With PBEsol, we obtain for the (001) surface of InSnSe3 (space group P-1) (7.2 Å film) an E_vac − E_VBM of 5.09 eV.